Computed values

1. orthorhombic Sn3PdPt2LaCa2 (Amm2): DFT (r2SCAN) θD from elastic constants 249.2 K
2. RbBeSb (P63/mmc): PBEsol+D3 θD from elastic constants 255.0 K
3. hexagonal MoWN2 (P-6m2), keeping the NbMoN2 lattice: PET-OMat-S (machine-learned potential) θD from elastic constants 457.6 K
4. orthorhombic Al8P7As (Fmm2): MACE-MPA-0+D3(BJ) (machine-learned potential) θD from elastic constants 498.1 K
5. hexagonal NiPdFe (P-6m2): EAM (force field) θD from elastic constants 267.9 K
6. monoclinic MgGeN2 (magnesium germanium nitride) (Cm): DFT (r2SCAN) θD from elastic constants 647.9 K
7. orthorhombic ZnSiO3 (zinc metasilicate) (Amm2): SOGGA θD from elastic constants 489.1 K
8. Mg4ZnTe5 (R3m): DFT (PBEsol) θD from elastic constants 187.3 K
9. orthorhombic Ni3RuLa4 (Pmm2): DFT (r2SCAN) (remark: doubtful: it relaxed to a cell whose proportions differ from the given one's by over 8%) θD from elastic constants 152.2 K
10. orthorhombic Rh5Hf3 (Pbam): DFT (PBEsol) θD from elastic constants 308.9 K
11. tetragonal Ni2TiZrSi2 (P-4m2): N12 θD from elastic constants 523.0 K
12. rhombohedral VAu3S3Te (R3m): DFT (PBEsol) θD from elastic constants 181.0 K